[r²SCAN+rVV10] Li2HgGeSe4 [I-42m]: magnitude of CQ(Hg) = 94.9 MHz, highest NQR transition frequency for Hg = 47.4 MHz
[r²SCAN with HSE06 band edges] B1 ScN, substitutional S impurity at the N site, at the chemical potential limit most favorable to the defect (remark: further charges may be stable): midgap formation energy = 0.52 eV
[HSE06+SOC] orthorhombic BaP10 [#36]: undoped thermopower at 900 K with ∇T along a = 13 uV/K, intrinsic Seebeck coefficient along the c axis at 900 K = -40 uV/K
[DFT (r2SCAN)] Pt2AuZn2 [P4/mbm], 197Au Mössbauer spectrum: Au quadrupole splitting = 0.80 mm/s, principal EFG component Vzz at the Au site = 7.50 ×10²¹ V/m², EFG asymmetry (Au) = 0.00